First-principles data

| crystal | space group | functional | Ag 4d electron count per atom (filled states) | centre of gravity of the occupied Ag 4d states with respect to the Fermi energy [eV] | Nb 4d electron count per atom (filled states) | centre of gravity of the occupied Nb 4d states with respect to the Fermi energy [eV] | Te 5s electron count per atom (filled states) | centre of gravity of the occupied Te 5s states with respect to the Fermi energy [eV] |
|---|---|---|---|---|---|---|---|---|
| NbAgTe$_{2}$ | Cm | r²SCAN+rVV10 | 9.9 | -4.81 | 4.4 | -2.33 | 1.7 | -11.87 |